DFT results

compound & space group & system & method & remark & result \\
\hline
Zr4Ti4Ag3Hg & I4mm & - & rVV10 & - & DOS near E_F (about ±0.4 eV) 0.967 states/eV per atom \\
tetragonal GaAlCo2Ta8 & #89 & - & DFT-PBEsol & - & DOS near E_F (about ±0.4 eV) 0.818 states/eV per atom \\
Nb2Ni & Cmmm & Amm2 order & DFT-PBEsol & - & DOS near E_F (about ±0.4 eV) 1.088 states/eV per atom; energy relative to the ordered Fmmm structure 90.24 meV per atom \\
orthorhombic NiCoFe2Ge8 & #71 & -0.8% biaxial strain in the (010) plane & HSE12s & - & DOS near E_F (about ±0.4 eV) 0.202 states/eV per atom; spin polarization near the Fermi level -11.10 %; maximum local spin moment 2.049 μ_B \\
cubic InNi4BaO7 & #216 & - & rMS-RPBEl & - & DOS near E_F (about ±0.4 eV) 0.517 states/eV per atom; spin polarization near the Fermi level -99.27 %; maximum local spin moment 1.700 μ_B \\
tetragonal Ga2Ru & #123 & - & hybrid DFT (HSE06) & - & DOS near E_F (about ±0.4 eV) 0.289 states/eV per atom; Voigt–Reuss–Hill shear modulus 75.97 GPa; Young's modulus (Voigt–Reuss–Hill average) 194.7 GPa; maximum zone-centre vibrational frequency of the computational cell 319.3 cm^-1; Poisson's ratio (Voigt–Reuss–Hill average) 0.281; longitudinal wave speed c_L in a polycrystal 5.592 km/s \\
orthorhombic Cu2CaO3 & #59 & - & hybrid DFT (HSE06) & - & DOS near E_F (about ±0.4 eV) 0.199 states/eV per atom \\
trigonal Bi2MnBa3O9 & #164 & - & hybrid DFT (HSE06) & - & DOS near E_F (about ±0.4 eV) 0.074 states/eV per atom; spin polarization near the Fermi level 9.65 %; maximum local spin moment 3.144 μ_B \\
monoclinic Y6CAs2S3 & #12 & on the lattice of Y6CP2S3 & vdW-DF-C09 & - & DOS near E_F (about ±0.4 eV) 0.255 states/eV per atom \\
Pt2Zn4GaSi & P-6m2 & - & hybrid DFT (HSE06) & - & DOS near E_F (about ±0.4 eV) 0.129 states/eV per atom \\
CrCdO6I & P-31m & - & DFT (r2SCAN) & doubtful & DOS near E_F (about ±0.4 eV) 0.403 states/eV per atom; spin polarization near the Fermi level 70.80 %; energy relative to the ordered P312 structure 329.4 meV per atom \\
trigonal Cu3FeC6N6 & #162 & -1.5% biaxial strain in the (11-20) plane & DFT-PBEsol & - & DOS near E_F (about ±0.4 eV) 0.491 states/eV per atom; spin polarization near the Fermi level -33.68 %; maximum local spin moment 0.510 μ_B \\
orthorhombic Y4AsSb2Se & #74 & Imma order with 62% unlike pairs & v2-sregTM & - & DOS near E_F (about ±0.4 eV) 0.258 states/eV per atom \\
rhombohedral TaHf3Se8 & #166 & - & rev-vdW-DF2 & - & DOS near E_F (about ±0.4 eV) 0.295 states/eV per atom \\
trigonal In2PAs & #164 & P-3m1 order with 12% unlike pairs & DFT-PBEsol & - & DOS near E_F (about ±0.4 eV) 0.398 states/eV per atom \\
trigonal W5SiN6 & #156 & - & TASK & - & DOS near E_F (about ±0.4 eV) 0.460 states/eV per atom \\
monoclinic NbTa5S8 & #6 & - & DFT (r2SCAN) & - & DOS near E_F (about ±0.4 eV) 0.377 states/eV per atom \\
hexagonal GaAuNb & #187 & - & DFT (r2SCAN) & - & DOS near E_F (about ±0.4 eV) 0.583 states/eV per atom; Voigt–Reuss–Hill shear modulus 66.84 GPa; Young's modulus (Voigt–Reuss–Hill average) 177.7 GPa; C11 269.9 GPa; C12 168.1 GPa; C13 114.0 GPa \\
monoclinic Zn10Au3AgMg2 & #8 & - & OFR2 & - & DOS near E_F (about ±0.4 eV) 0.275 states/eV per atom \\
orthorhombic Ga4Ag3PdSrBa & #24 & +1.5% uniaxial strain along [001] & DFT-PBEsol & - & DOS near E_F (about ±0.4 eV) 0.540 states/eV per atom; energy relative to the unstrained structure 0.364 meV per atom; uniaxial stress (+ tensile, − compressive) 0.505 GPa \\
trigonal Ti2HfTe6 & #162 & P-31m order with 67% unlike pairs & BEEF-vdW & - & DOS near E_F (about ±0.4 eV) 0.514 states/eV per atom \\
monoclinic Hg3CdGe2Si2P8 & #5 & on the lattice of CdHg3Sn2Si2P8 & optB86b-vdW & - & DOS near E_F (about ±0.4 eV) 0.216 states/eV per atom \\
monoclinic MoNbTaZrS8 & #8 & - & MS0 & - & DOS near E_F (about ±0.4 eV) 0.489 states/eV per atom \\
Hf2CN & P4/mmm & - & revTPSS & - & DOS near E_F (about ±0.4 eV) 0.206 states/eV per atom \\